Calculated properties

| Formula | Symmetry | Method | Result |
|---|---|---|---|
| C6H9N2O5P | Cc | r2SCAN+rVV10 | mean Bader atomic volume of carbon 9.9 Å³; mean Bader atomic volume of hydrogen 3.5 Å³; mean Bader atomic volume of phosphorus 2.9 Å³; mean Bader atomic volume of oxygen 17.9 Å³; mean Bader atomic volume of nitrogen 16.1 Å³ |
| MoPd12Ga3 | P4/mmm | DFT-r2SCAN | mean Bader atomic volume of molybdenum 13.2 Å³; mean Bader atomic volume of palladium 15.5 Å³; mean Bader atomic volume of gallium 12.1 Å³ |
| CaC2-III | - | DFT-r2SCAN | mean Bader atomic volume of calcium 13.0 Å³; mean Bader atomic volume of carbon 17.7 Å³ |
| La6MgSi2 | Immm | DFT-r2SCAN | mean Bader atomic volume of lanthanum 32.1 Å³; mean Bader atomic volume of magnesium 34.2 Å³; mean Bader atomic volume of silicon 31.0 Å³ |
| Ca2(SO3)2·H2O | Pbcn | DFT-r2SCAN | mean Bader atomic volume of calcium 11.9 Å³; mean Bader atomic volume of hydrogen 2.3 Å³; mean Bader atomic volume of sulfur 12.6 Å³; mean Bader atomic volume of oxygen 16.4 Å³ |
| Rb2BiCo3F12 | C2/m | r2SCAN+U | mean Bader atomic volume of rubidium 29.0 Å³; mean Bader atomic volume of bismuth 17.3 Å³; mean Bader atomic volume of cobalt 8.4 Å³; mean Bader atomic volume of fluorine 15.2 Å³ |
| C6H8Cl2N2O2Zn | Pc | r2SCAN+rVV10 | mean Bader atomic volume of nitrogen 11.1 Å³; mean Bader atomic volume of hydrogen 5.9 Å³; mean Bader atomic volume of zinc 11.5 Å³; mean Bader atomic volume of carbon 8.8 Å³; mean Bader atomic volume of oxygen 17.0 Å³; mean Bader atomic volume of chlorine 33.5 Å³ |
| CaCu2Si | Cmcm | DFT-r2SCAN | mean Bader atomic volume of calcium 14.6 Å³; mean Bader atomic volume of copper 18.7 Å³; mean Bader atomic volume of silicon 18.2 Å³ |
| IrBi4Br2 | C2/m | r2SCAN+rVV10 | mean Bader atomic volume of iridium 21.3 Å³; mean Bader atomic volume of bismuth 30.8 Å³; mean Bader atomic volume of bromine 37.1 Å³ |
| FePSe | P21/c | DFT-r2SCAN | mean Bader atomic volume of iron 9.9 Å³; mean Bader atomic volume of phosphorus 15.1 Å³; mean Bader atomic volume of selenium 18.6 Å³ |
| Rb3SnBr6 | R-3 | r2SCAN+rVV10 | mean Bader atomic volume of rubidium 28.7 Å³; mean Bader atomic volume of tin 18.7 Å³; mean Bader atomic volume of bromine 42.0 Å³ |
| HfMnAl | Imma | DFT-r2SCAN | mean Bader atomic volume of hafnium 16.8 Å³; mean Bader atomic volume of manganese 18.0 Å³; mean Bader atomic volume of aluminum 15.2 Å³ |